{"formula": "F-covered Ge(001)-2×1", "case": "reaction H2(g) + F* → H* + HF(g) (exchange with a surface group; the two bonds swap partners) at a surface Ge atom, 2.56 nm² cell", "xc": "ωB97M-V//r2SCAN+rVV10", "remark": "not checked against measurements", "pre-reaction adsorption energy, negative when bound [eV]": -0.13, "reaction energy with both reactants and products at infinite separation [eV]": -0.01, "reaction energy to the adsorbed product state, referenced to the separated reactants, before desorption [eV]": -0.55, "ΔE_des of the gaseous product [eV]": 0.54}
{"formula": "a Si dangling bond (backed by two Si and one O) with As in place of the Si near the interface of HfO2 on Si(001)", "case": "0.6 Å into the Si from interface 2, the lower (001) face of Si against HfO2", "xc": "r²SCAN", "remark": "one site in one model; not checked against measurements", "passivation reaction energy (negative if exothermic) exchanging atoms with grey As and Si (Fermi level at mid-gap of Si) [eV]": -0.05}
{"formula": "molybdenum phosphide", "sg": "P-6m2", "case": "freestanding 1.11-nm-thick (0001)-oriented thin film, 7 atomic planes, Mo termination on each side, ordered Cl adsorption on the top surface at 5.5 atoms nm⁻²", "xc": "r²SCAN", "z(Cl) − z(highest film atom) [angstrom]": 1.82, "smallest Cl adatom–Mo nearest-neighbour separation [angstrom]": 2.53}
{"formula": "Ge-N bond-breaking reaction in wet etching of an oxidized germanium nitride surface (modeled as the cluster GeF3-NHGe(OH)3) by aqueous OH⁻", "case": "plus 3 explicit H2O, etchant conc. 1 M, proceeding associatively", "xc": "LC-ωPBE-D3(BJ)/SMD//B3LYP-D4", "remark": "this method missed its lab check", "ΔG_RC relative to isolated reactants (T = 25 °C) [kJ/mol]": -0.1, "free energy of intermediate 1 (adduct) at 25 °C with respect to the separated reactants [kJ/mol]": -32.3, "ΔG(separated reactants → adduct Int2) at 25 °C [kJ/mol]": -99.8, "Gibbs free energy change for forming the third intermediate (adduct) from the isolated reactants at 25 °C [kJ/mol]": -71.7, "ΔG(isolated reactants → TS4 with 2 H transfers) at 25 °C [kJ/mol]": -58.0, "relative Gibbs energy of intermediate 4 (adduct, 25 °C, separated reactants taken as zero) [kJ/mol]": -119.7}
{"formula": "titanium monosilicide", "sg": "Pnma", "case": "vacancy-mediated copper diffusion, on the Si site, paired with a V_Si, axes b < c < a", "xc": "r²SCAN", "q_Bader(Cu) at the transition state [e]": -1.30, "Cu magnetic moment at the saddle point [μ_B]": 0, "relaxation volume ΔV_rel at the transition state [Å3]": 5.1, "minimum Cu-Si distance at the transition state [angstrom]": 2.26, "minimum Cu-Ti distance at the transition state [angstrom]": 2.41}
{"formula": "one Cs atom on free-standing monolayer 1H-MoSe2 with a vacancy of one Mo and all its six Se neighbours", "xc": "RPBE on r2SCAN+rVV10 geometries", "remark": "not checked against measurements; the empty opening is metastable; leaving the opening costs more", "penetration barrier through the sheet from the landing site [eV]": 1.51}
{"formula": "silicon-rich hydrogenated amorphous silicon nitride (SiN:H) with 13% H (modelled as Si52N56H16)", "case": "one H2 molecule, at one cell's bottleneck, in a ring of 6 Si and 4 N atoms, centred 1.81 Å from the nearest atom of the undisturbed glass, closest contact H to N 1.81 Å", "xc": "r2SCAN+rVV10", "remark": "not checked against measurements; the glass is a bond-switching model", "percolation barrier for permeation through the glass, measured from the free gas [eV]": 1.41, "E_a for diffusion (highest transition state on the easiest route through the glass vs. the most stable site) [eV]": 1.53, "zero-point vibrational energy correction to the permeation barrier height [eV]": 0.15}
{"formula": "2H-tungsten disulphide", "sg": "P6_3/mmc", "case": "hydrogen interstitial defect, spin magnetic moments of 0 and 1 μB in charge states +1 and 0, respectively, metastable in charge state +1", "xc": "r²SCAN", "remark": "one vibration describes it poorly; such barriers missed their lab check, and real ones can be far lower", "classical barrier for hole capture at charge state 0 (configuration-coordinate diagram) [eV]": 0.03}
{"formula": "amorphous SiO2 capped with amorphous Al2O3", "case": "O atom (bonded to 3 Al at 1.83 to 1.87 Å; 2.4 Å from the defect's centre; 4.7 Å into the amorphous Al2O3 from the interface) at an O vacancy (charge +2; 3.7 Å into the amorphous Al2O3 from the interface) in a stack", "xc": "HSE06 ΔSCF", "remark": "atoms' shifts narrowly missed their lab check; one small model of the interface; includes a wider rearrangement of the stack", "O 1s CLS vs. mean BE inside defect-free a-Al2O3 [eV]": 0.62}
{"formula": "Ta replacing Ti at the (113) twin boundary in C54-phase TiSi2", "case": "0.72 nm² of boundary area per solute atom, cell axes in order of increasing length a, b, c", "xc": "r²SCAN", "remark": "not checked against measurements; the fracture surfaces are metastable", "change in Griffith work of interfacial separation per solute atom (Rice-Wang, negative if embrittling), solute at the energetically preferred site on either fracture surface [eV]": -0.05, "change in work of separation per unit area (solute at its most stable site on either fracture surface) [J/m^2]": -0.01, "surface segregation energy from a substitutional site in bulk TiSi2, solute at its most stable site on either fracture surface (negative if bound) [eV]": 0.08}
{"formula": "CHCOH* → CCOH* + H* on η2-CuAl(001) (Al/Cu-terminated, axis convention b < c < a)", "xc": "r2SCAN+rVV10//rev-vdW-DF2", "remark": "not checked against measurements", "energy change of the surface reaction, each species adsorbed on its own [eV]": 0.39}
{"formula": "gaseous GeFBr3", "case": "name: tribromofluorogermane", "xc": "binary-encounter-Bethe (BEB) theory on G0W0 levels//ωB97X-D3(BJ)", "remark": "this method missed its lab check", "peak electron-impact TICS [Å²]": 15.7}